DFT results

GLLB-SC gives Rb2InGaAs2O (Cm) (pressure: 2 GPa) a CBM effective mass of 0.31 m₀.